Simulation summary

compound; symmetry; case; theory; remark; ballistic conductance per unit width G/W [G₀/nm]; G_ballistic/A [×10¹⁵ S/m²]; ballistic conductance per unit area relative to bulk; σ/σ_bulk (same constant τ)
hexagonal NbSi₂ (niobium disilicide); P6₂22, #180; free-standing (0001) slab, 0.88 nm thick,, 4 atomic layers, 300 K, current along [11-20]; RPBE on rescaled r²SCAN geometries; not checked against measurements; 6.92; 0.606; 1.71; 1.49